hexagonal Sr6CaH12Br2 in #174 / r²SCAN / calculated smallest direct gap: 4.40 eV
hexagonal Li2ZnMo2N4 in #186 / GGA-PBEsol / D_calc: 6.36 g cm⁻³ / D(E_F): 0.01 per eV per atom
rhombohedral ordered RuSe1.5S0.5 in #148 / HSE / calculated smallest direct gap: 1.39 eV
LiBe2BS4 in Pc / r²SCAN / formation energy from the elements: -1.02 eV/atom
tetragonal Mg3In in #139, wavelength: 300, thickness: 10 / GGA-PBEsol / lowest principal plasma energy: 8.07 eV / reflectance at 300 nm: 88 % / localised surface plasmon Q factor (−ε_1/ε_2) for 300 nm light: 5.19 / lightness L*: 95 / a* (+ red, − green): 0.00 / b* component in CIE L*a*b* color space: 0.00
cubic MgCu2Ge in #225 / r2SCAN, from the optical spectrum / Drude plasma frequency: 4.97 eV
rhombohedral Ti2CF2 in #166 / r2SCAN+rVV10 / width of the hyperbolic energy window: 0.00 eV / chroma: 7 / lightness L*: 67 / a* (+ red, − green): -7 / b* component in CIE L*a*b* color space: 3 / solar absorptance of a flat surface: 64 %
monoclinic SbPSe3 in #9 / r2SCAN+rVV10 with independent particles and HSE06's gap / ε_∞ (IPA): 11.80 / polarization anisotropy of the absorption onset: 0.16 eV / absorption coefficient at 589 nm: 18.64 per μm
rhombohedral RbReO4 in #160 / r²SCAN / cell volume per atom: 22.2 Å^3/atom
hexagonal LiBH4 / HSE / calculated smallest direct gap: 8.50 eV
orthorhombic Hf3HgB4 in #47 / r²SCAN / D_calc: 12.82 g cm⁻³ / decomposition energy (negative if stable): 51 meV per atom / cohesive energy of the solid: 6.33 eV/atom / D(E_F): 0.11 per eV per atom
ThCr2Si2-type SrPd2Sb2 in I4/mmm / r2SCAN+rVV10 / cell volume per atom: 23.4 Å^3/atom